Compound  Theory  Result
cubic PtAl(100)/cubic In2O3(100), coincidence cell 2  r²SCAN+rVV10  shortest interatomic distance across the interface 1.74 Å
orthorhombic PtGe2(010)/monoclinic MoO2(100), coincidence cell 2  r²SCAN+rVV10  ideal work of separation (W_sep) 1.27 J/m^2; shortest interatomic distance across the interface 1.85 Å; ΔΦ (PtGe2 relative to MoO2) 0.478 eV